Calculated properties

At the r2SCAN+rVV10//rev-vdW-DF2 level, cyclo[C(C(C)(CH$_{2}$))CHCHC(CH$_{2}$)CHCH]_ad + O_ad → cyclo[C(C(C)(CH))CHCHC(CH$_{2}$)CHCH]_ad + OH_ad on the (0001) surface of Ru (remark: not checked against measurements) shows a Δ$_{r}$E for separately adsorbed species of 0.86 eV.

According to CCSD(T)//PBE0-D3(BJ), the gas-phase reaction Al(CH2CHCH2)(C2H5)2 → Al(C2H5)2 + CH2CHCH2 (remark: not checked against measurements; the program warned about an electronic state) has a molar reaction enthalpy at 298 K of 288.8 kJ/mol.

According to HSE06+rVV10 on r2SCAN+rVV10 geometries, one Hf atom on a perfect, vacancy-free 1H-MoTe$_{2}$ ML sheet (freestanding) (remark: not checked against measurements; the top is a crossing of two electronic states; assumes that the spin changes freely) has a permeation barrier across the sheet, referenced to the lowest-energy site of 4.68 eV.

According to r2SCAN, an In atom (bonded to 6 O at 2.15 to 2.40 Å) in amorphous In-Ga-Zn oxide (In:Ga:Zn = 3:1:1) (defect-free, quenched sample 1) (remark: such values missed their lab check, which had only other elements; a learned potential made the glass) has a ¹¹⁵In quadrupolar coupling constant C_Q of 160 MHz and an EFG asymmetry parameter η of 0.69.

According to RPBE on r2SCAN+rVV10 geometries, a short-circuited Mo(110)/wurtzite Al$_{0.67}$Sc$_{0.33}$N(0001)/Mo(110) capacitor (8 cation planes thick, ordered alloy with zigzag chains of the rarer cation, bcc Mo strained to fit the film, abrupt single-domain model, with 1 N added for each outermost cation at its top interface, polarized toward the top interface) (remark: the same calculation in HSE06 missed its lab check) has an E$_{C}$ − E$_{F}$ at the interface that the polarisation points away from of 0.98 eV, a φ$_{Bn}$ at the interface where P points from the film into the electrode of 1.85 eV, a φ$_{Bp}$ at the interface where P points from the electrode into the film of 2.09 eV and a Φ$_{p}$ (P pointing toward the interface) of 1.22 eV.

According to r2SCAN+rVV10, the bcc W(110) / one sheet of 2H-TaS2 / bcc W(110) junction (listed from the bottom up, matched at 11:8:11 surface cells, strained by up to 2%, each crystal's close-packed rows turned from the last one's by 11° then 11°, taking the sheet's zigzag rows) (remark: the same calculation in r2SCAN missed its lab check; an idealized interface) has a work of adhesion (between the 2H-TaS2 and the upper W) of 2.02 J/m².

At the PBEsol + Boltzmann transport with a constant mean free path level, LaNiSi2 [Cmcm] (r2SCAN structure, axes c < a < b) (remark: not checked against measurements) shows an orbital MR (B ⊥ I, Bλ = 100 T nm, three-axis average) of 2.1 %, an orbital MR (B ⊥ I, Bλ = 1000 T nm, three-axis average) of 46 %, a relative resistivity change from orbital motion in a longitudinal magnetic field, averaged over three axes at Bℓ = 100 T nm of 0.94 % and a relative resistivity change from orbital motion in a longitudinal magnetic field, averaged over three axes at Bℓ = 1000 T nm of 17 %.

According to r2SCAN+rVV10//rev-vdW-DF2, CHNH$_{2}$ on Si-terminated NbSi$_{2}$(10$\bar{1}$2) (remark: the same calculation in rev-vdW-DF2 missed its lab check; the surface itself rearranges) has a ΔE$_{f}$ (vs. CH$_{4}$(g), NH$_{3}$(g), H$_{2}$(g)) of 0.92 eV.